Compound; Space group; Case; Method; Remark; ²⁹Si isotropic hyperfine coupling constant [MHz]; ²⁹Si anisotropic HFCC A_aniso (A∥ = A_iso + 2A_aniso) [MHz]
diamond cubic silicon; Fd-3m; substitutional Au adjacent to a C interstitial, charge 0, spin 3/2, about Cs symmetry, nucleus: Si with 3 Si at 2.38 to 2.39 Å and 1 Au at 2.53 Å, 5.66 Å from the atom with the most spin; DD-PBE0 on HSE06 geometries; "a state with opposed spins is lower; the ground state is unsure; rough, as it's sensitive to the k-mesh; the isotropic part lacks core polarization"; -11.0; -2.17